{"formula": "amorphous Al2O3 surface with an OH density of 7.2 nm⁻²", "case": "reaction Mo(CO)6 → Mo(CO)5* + CO at a full inhibitor layer of ethanethiol (bound by EtSH + OH* → C2H5S* + H2O; 4.5 per nm²), 1.11 nm² supercell, gas pressure 10 Pa", "xc": "transition-state theory on r2SCAN+rVV10", "remark": "not checked against measurements; from a constrained structure, not a true saddle; one patch of a glass that a learned potential made; the slab has a lower form; with estimated vibrations", "log10 of the net turnover frequency in s⁻¹ at 150 °C, neglecting competing reactions": -28.8, "log10 of the net turnover frequency in s⁻¹ at 250 °C, neglecting competing reactions": -23.3, "log10 of the net turnover frequency in s⁻¹ at 350 °C, neglecting competing reactions": -19.5}
{"formula": "amorphous HfO2 surface with an OH density of 6.7 nm⁻²", "case": "reaction HfCl4 → HfCl3* + Cl* at a full inhibitor layer of butylphosphonic acid (bound by BuPO3H2 + OH* → PC4H10O3* + H2O; 3.3 per nm²), less one molecule per cell,, 1.19 nm² supercell, gas pressure 10 Pa", "xc": "transition-state theory on rev-vdW-DF2//r2SCAN+rVV10", "remark": "not checked against measurements; an unconfirmed saddle; one patch of a glass that a learned potential made; the product can fall back, so it assumes a further step that takes 1 s; with estimated vibrations", "log10 of the net turnover frequency in s⁻¹ at 150 °C, neglecting competing reactions": 0.2, "log10 of the net turnover frequency in s⁻¹ at 250 °C, neglecting competing reactions": 0.2, "log10 of the net turnover frequency in s⁻¹ at 350 °C, neglecting competing reactions": -1.6}
{"formula": "clean TiN(100)", "case": "reaction Ru(PhEt)(Et-chd) → Ru(PhEt)* + Et-chd* (Ru(PhEt)(Et-chd) = (1-ethyl-1,4-cyclohexadiene)(ethylbenzene)ruthenium) at a full inhibitor layer of trimethoxy(propyl)silane (bound by Si(nPr)(OMe)3 → SiC5H13O2* + CH3O*; 1.7 per nm²), less one molecule per cell,, 1.78 nm² supercell, gas pressure 10 Pa", "xc": "transition-state theory on r2SCAN+rVV10", "remark": "not checked against measurements; a by-product's leaving isn't counted; from a constrained structure, not a true saddle; the top may be a constrained point on the way into the layer; with estimated vibrations", "log10 of the net turnover frequency in s⁻¹ at 150 °C, neglecting competing reactions": -1.2, "log10 of the net turnover frequency in s⁻¹ at 250 °C, neglecting competing reactions": -0.9, "log10 of the net turnover frequency in s⁻¹ at 350 °C, neglecting competing reactions": -0.7}
{"formula": "pristine W(110)", "case": "reaction Mo(NMe2)4 → Mo(NMe2)3* + NMe2* (Mo(NMe2)4 = tetrakis(dimethylamido)molybdenum) at a full inhibitor layer of (dimethylamino)trimethylsilane (bound by SiMe3(NMe2) → SiC5H14N* + ½ H2; 2.0 per nm²), less one molecule per cell,, 1.48 nm² supercell, gas pressure 10 Pa", "xc": "transition-state theory on optB88-vdW//r2SCAN+rVV10", "remark": "not checked against measurements; the product can fall back, so it assumes a further step that takes 1 s; with estimated vibrations", "log10 of the net turnover frequency in s⁻¹ at 150 °C, neglecting competing reactions": -3.9, "log10 of the net turnover frequency in s⁻¹ at 250 °C, neglecting competing reactions": -3.0, "log10 of the net turnover frequency in s⁻¹ at 350 °C, neglecting competing reactions": -2.3}
{"formula": "NH2/NH-terminated amorphous Si3N4 (4.3 NH2/nm², 4.3 NH/nm²)", "case": "reaction [CHO2]* + MoCl5 → Cl* + [CHO2]MoCl4 at a full inhibitor layer of HCOOH (bound by HCOOH + NH2* → CHO2* + NH3; 4.3 per nm²), 1.16 nm² supercell, gas pressure 10 Pa", "xc": "transition-state theory on optB88-vdW//r2SCAN+rVV10", "remark": "not checked against measurements; its edge-sharing tetrahedra may be unusually reactive; one patch of a glass that a learned potential made; the slab has a lower form; with estimated vibrations", "log10 of the net turnover frequency in s⁻¹ at 250 °C, neglecting competing reactions": -10.7, "log10 of the net turnover frequency in s⁻¹ at 400 °C, neglecting competing reactions": -8.5, "log10 of the net turnover frequency in s⁻¹ at 550 °C, neglecting competing reactions": -7.0}
{"formula": "amorphous SiO2 surface with an OH density of 4.1 nm⁻²", "case": "reaction O-[C3H9Si]* + Ru(EtCp)2 → O-Ru(EtCp)* + [C3H9Si]EtCp (Ru(EtCp)2 = bis(ethylcyclopentadienyl)ruthenium) at a full inhibitor layer of hexamethyldisilazane (bound by SiMe3(NHSiMe3) + H* → SiC3H9* + SiC3H11N; 2.8 per nm²), 1.45 nm² supercell, gas pressure 10 Pa", "xc": "transition-state theory on r2SCAN+rVV10", "remark": "not checked against measurements; from a constrained structure, not a true saddle; one patch of a glass that a learned potential made; the final products' energy is unknown; the slab has a lower form; with estimated vibrations", "log10 of the net turnover frequency in s⁻¹ at 150 °C, neglecting competing reactions": -47.1, "log10 of the net turnover frequency in s⁻¹ at 250 °C, neglecting competing reactions": -38.8, "log10 of the net turnover frequency in s⁻¹ at 350 °C, neglecting competing reactions": -33.0}
{"formula": "hydroxylated monoclinic ZrO2 (-111) surface with a bridging OH density of 4.5 nm⁻²", "case": "reaction Ru(tmm)(CO)3 → Ru(tmm)(CO)2* + CO (Ru(tmm)(CO)3 = tricarbonyl(trimethylenemethane)ruthenium) at a full inhibitor layer of (dimethylamino)trimethylsilane (bound by SiMe3(NMe2) + H* → SiC3H9* + C2H7N; 3.0 per nm²), less one molecule per cell,, 1.33 nm² supercell, gas pressure 10 Pa", "xc": "transition-state theory on HSE06-D3(BJ)//r2SCAN+rVV10", "remark": "not checked against measurements; an unconfirmed saddle; with estimated vibrations", "log10 of the net turnover frequency in s⁻¹ at 150 °C, neglecting competing reactions": -13.4, "log10 of the net turnover frequency in s⁻¹ at 250 °C, neglecting competing reactions": -11.0, "log10 of the net turnover frequency in s⁻¹ at 350 °C, neglecting competing reactions": -9.3}
{"formula": "bare Ru(0001)", "case": "reaction TiCl4 → TiCl3* + Cl* at a full inhibitor layer of (dimethylamino)trimethylsilane (bound by SiMe3(NMe2) → SiC5H14N* + ½ H2; 1.9 per nm²), less one molecule per cell,, 1.57 nm² cell, gas at 10 Pa", "xc": "transition-state theory on rev-vdW-DF2//r2SCAN+rVV10", "remark": "not checked against measurements; an unconfirmed saddle; the product can fall back, so it assumes a further step that takes 1 s; with estimated vibrations", "log10 of the net turnover frequency in s⁻¹ at 150 °C, neglecting competing reactions": -5.1, "log10 of the net turnover frequency in s⁻¹ at 250 °C, neglecting competing reactions": -3.9, "log10 of the net turnover frequency in s⁻¹ at 350 °C, neglecting competing reactions": -3.1}
{"formula": "amorphous TiO2 surface with an OH density of 4.1 nm⁻²", "case": "reaction O-H* + MoCl5 → O-MoCl4* + HCl at a full inhibitor layer of 3-hexyne (bound by hexyne + H* → C6H11*; 2.7 per nm²), 1.46 nm² supercell, gas pressure 10 Pa", "xc": "transition-state theory on optB88-vdW//r2SCAN+rVV10", "remark": "not checked against measurements; from a constrained structure, not a true saddle; one patch of a glass that a learned potential made; with estimated vibrations", "log10 of the net turnover frequency in s⁻¹ at 250 °C, neglecting competing reactions": -0.7, "log10 of the net turnover frequency in s⁻¹ at 400 °C, neglecting competing reactions": -0.9, "log10 of the net turnover frequency in s⁻¹ at 550 °C, neglecting competing reactions": -1.0}
{"formula": "H-passivated Si(110) with a single H bonded to every outermost Si atom", "case": "reaction Si-H* + B2H6 → Si-B2H5* + H2, 1.25 nm² supercell, gas pressure 10 Pa", "xc": "transition-state theory on r2SCAN+rVV10", "remark": "this method missed its lab check on sticking probabilities; a lower path may exist", "log10 of the net turnover frequency in s⁻¹ at 150 °C, neglecting competing reactions": -16.3, "log10 of the net turnover frequency in s⁻¹ at 250 °C, neglecting competing reactions": -12.9, "log10 of the net turnover frequency in s⁻¹ at 350 °C, neglecting competing reactions": -10.5, "log10 of the net turnover frequency in s⁻¹ at 450 °C, neglecting competing reactions": -8.8}
{"formula": "pristine Mo(110)", "case": "reaction MoOCl4 → MoOCl4* (between the inhibitors) at a full inhibitor layer of butanal (bound by butanal → C4H7O* + ½ H2; 5.9 per nm²), less one molecule per cell,, 1.54 nm² supercell, gas pressure 10 Pa", "xc": "transition-state theory on rev-vdW-DF2//r2SCAN+rVV10", "remark": "not checked against measurements; from a constrained structure, not a true saddle; other bonds change too; the adsorbed precursor is ionized, so this holds only at about one per cell; the product can fall back, so it assumes a further step that takes 1 s; the top may be a constrained point on the way into the layer; with estimated vibrations", "log10 of the net turnover frequency in s⁻¹ at 250 °C, neglecting competing reactions": -0.4, "log10 of the net turnover frequency in s⁻¹ at 400 °C, neglecting competing reactions": -2.4, "log10 of the net turnover frequency in s⁻¹ at 550 °C, neglecting competing reactions": -4.4}
{"formula": "model native oxide of W: a-WO3, 4.1 OH nm⁻²", "case": "reaction O-H* + HfCl4 → O-HfCl3* + HCl at a full inhibitor layer of (dimethylamino)trimethylsilane (bound by SiMe3(NMe2) + H* → SiC3H9* + C2H7N; 2.7 per nm²), 1.46 nm² supercell, gas pressure 10 Pa", "xc": "transition-state theory on ωB97M-V//r2SCAN+rVV10", "remark": "not checked against measurements; from a constrained structure, not a true saddle; one patch of a glass that a learned potential made; the true top may be higher; with estimated vibrations", "log10 of the net turnover frequency in s⁻¹ at 150 °C, neglecting competing reactions": -13.7, "log10 of the net turnover frequency in s⁻¹ at 250 °C, neglecting competing reactions": -11.2, "log10 of the net turnover frequency in s⁻¹ at 350 °C, neglecting competing reactions": -9.6}